Simulation summary

formula	space group	case	theory	remark	result	experiment
Ag$_{4}$Al	R$\bar{3}$m	In replacing Ag ($\mathrm{In_{Ag}}$) (next to 9 Ag and 3 Al), 6.25% In doping	r2SCAN+D3(BJ)	-	density of states within about 0.4 eV of the Fermi level 0.280 states/eV per atom	-
TiNbH$_{4}$	R$\bar{3}$m	-	revPBE	-	density of states within about 0.4 eV of the Fermi level 0.390 states/eV per atom	-
HfV$_{2}$H$_{4}$	I4$_{1}$/a	-	DFT (PBE)	-	density of states within about 0.4 eV of the Fermi level 0.491 states/eV per atom	-
TaYSe2S4	#6	-	r2SCAN+D3(BJ)	-	density of states within about 0.4 eV of the Fermi level 0.193 states/eV per atom; energy of mixing from YTaS6 and YTaSe6 in the Pm structure 10.27 meV/atom	-
C14 TaCo$_{2}$	-	-	DFT (r2SCAN)	-	density of states within about 0.4 eV of the Fermi level 1.299 states/eV per atom	-
Ge$_{3}$Si$_{2}$C	P3m1	-	DFT (LDA)	-	density of states within about 0.4 eV of the Fermi level 0.138 states/eV per atom	-
AlIn	P4/mmm	Pb substituting for In, 1 in 16	DFT (r2SCAN)	doubtful	density of states within about 0.4 eV of the Fermi level 0.389 states/eV per atom	-
MnGaGe	P4/nmm	-	DFT (PBE)	-	density of states within about 0.4 eV of the Fermi level 0.518 states/eV per atom; spin polarisation near the Fermi level -22.00 %; largest spin moment on one atom 1.913 μB	ordered moment = 1.66 μB (Cu2Sb type, for Mn, M(I) site)